- cubic SrLaTl2 (Fm-3m, no. 225): DFT (PBE) magnetization M 0.0 μ_B/atom
- tetragonal Sr4As2O (I4/mmm, no. 139): DFT (r2SCAN) magnetization M 0.0 μ_B/atom
- cubic Th4GeAs3 (Pm-3m, no. 221): DFT (PBEsol) magnetization M 0.0 μ_B/atom
- monoclinic NbSe2Cl2 (C2/m, no. 12): r2SCAN+D4 magnetization M 0.0 μ_B/atom